[HSE06] 4H-SiC (P63mc), Ga on Si's site next to interstitial O, 4H polytype, charge 0, spin 1/2, on the quasi-cubic site of Si, about Cs symmetry, nucleus: C with 3 Si at 1.86 to 1.88 Å and 1 Ga at 1.96 Å, 3.11 Å from the atom with the most spin: isotropic ¹³C hyperfine coupling a = 28.2 MHz, axial ¹³C hyperfine coupling b (A∥ = a + 2b) = 4.88 MHz, net spin on the atom (in its Voronoi cell) = 0.048 electrons, net s spin on the atom (in its PAW sphere) = 0.005 electrons, net p spin on the atom (in its PAW sphere) = 0.026 electrons